Simulation summary

- SrB6 [Pm-3m], (311) surface, 3.8 Å film: PBEsol+D3 (remark: doubtful: it includes the strain energy of another functional's geometry) surface formation energy 2.44 J/m^2
- AlInS3 [R3c]: DFT-PBEsol orientationally averaged electronic relative permittivity εr,∞ 8.352, isotropically averaged refractive index n(λ → ∞) 2.890
- V₂NbTaO₁₀ [Pm, monoclinic]: DFT-PBE orientationally averaged electronic relative permittivity εr,∞ 5.319, isotropically averaged refractive index n(λ → ∞) 2.306
- InGaSe2 [P3m1], sheet, 1 layer: PBE+D3(BJ) cleavage energy 0.30 J/m^2
- MoPBr [R3m], sheet, 1 layer: DFT (LDA) calculated band-gap energy 0.26 eV
- Ti2SSe2Te [P3m1], Fe substituting for Ti (next to 3 Se and 3 Te), 1 in 8: rev-vdW-DF2 D(E) averaged from about 0.4 eV below to about 0.4 eV above EF 0.614 states/eV per atom
- Na4SnS4 [P-421c], (001) surface, 3.5 Å film: DFT (r2SCAN) EA 3.19 eV
- PbBr₂ [Cmce, orthorhombic], nanosheet, thickness of 4 layers: rev-vdW-DF2 ionization potential (IP) 6.99 eV
- TaY₂LaO₇ [Cmcm, orthorhombic]: MACE-MPA-0 (machine-learned potential) (remark: doubtful: the cell and its end members may not have kept one structure) energy relative to the composition-weighted average of La₃TaO₇ and Y₃TaO₇ in their Cmcm forms -26.59 meV per atom
- cubic BAs [F4̄3m, cubic]: DFT-PBE bulk modulus B0 132 GPa [measured: bulk modulus = 142 GPa (cubic, single crystal)]
- VTaIn₂O₈ [Amm2, orthorhombic]: DFT-PBE mean bond length at the Ta site for 4-fold coordination 1.865 Å
- BiSbSe₂Te, neutral Se vacancy defect (VSe) (next to 1 Bi and 2 Sb) in a sheet, 20-atom supercell, referenced to the pure elements: DFT-PBE (remark: doubtful: it includes the strain energy of another functional's geometry) E_form 1.35 eV